CsNaH2 in R-3m
functional: revTPSS
electron effective mass m*: 0.52 m₀

CaBaF4 in P4/mmm, No. 123
functional: GGA-PBE
electron effective mass m*: 0.61 m₀

SnZrBa2O6 in P4/mmm, No. 123, +3% uniaxial strain along [001], other dimensions held
functional: GGA-PBEsol
electron effective mass m*: 0.30 m₀

AgHF2 in R-3m, No. 166
functional: PBEsol+D3(BJ)
electron effective mass m*: 0.54 m₀

Ga4InP5 in I-4m2, No. 119, on the lattice of InGa4As5
functional: GGA-PBEsol
electron effective mass m*: 0.04 m₀

TiSiO4 in I-4, No. 82
functional: r²SCAN
remark: doubtful
electron effective mass m*: 4.15 m₀

TiO2 in P3_221, No. 154, -0.8% uniaxial strain along [1-100]
functional: PBEsol+U
electron effective mass m*: 1.41 m₀
experiment: unstrained TiO2 (anatase, I41/amd): electron mass 1 m_e (single crystal)

InSc3N4 in Cmmm, No. 65, +1.2% biaxial strain in the (001) plane
functional: GLLB-SC
electron effective mass m*: 0.41 m₀

W3MoSe6Te2 in Pmm2, +1.8% shear strain between [010] and [001]
functional: optB88-vdW
electron effective mass m*: 0.65 m₀

ZrGeSi2O8 in C2/m, No. 12, at 8 GPa
functional: MS2
electron effective mass m*: 1.01 m₀

In2SeS, two-dimensional structure
functional: r2SCAN+D3(BJ)
electron effective mass m*: 0.23 m₀

InSc4N5 in R-3m, No. 166, -1% biaxial strain in the (0001) plane
functional: GGA-PBE
electron effective mass m*: 0.37 m₀

ZnMgO2 in R-3m, No. 166, +2% biaxial strain in the (0001) plane, other dimensions held
functional: RPBE
electron effective mass m*: 0.24 m₀

SnMoS4 in P-6m2
functional: r2SCAN+D3(BJ)
remark: doubtful: the gap is so narrow that the bands may be inverted
electron effective mass m*: 0.56 m₀

W4Se7Te in P3m1
functional: GFN1-xTB (tight binding)
electron effective mass m*: 0.57 m₀

trigonal Se in P3_121, No. 152
functional: DFT-LDA
remark: doubtful: it relaxed to a cell whose proportions differ from the given one's by over 8%
electron effective mass m*: 0.05 m₀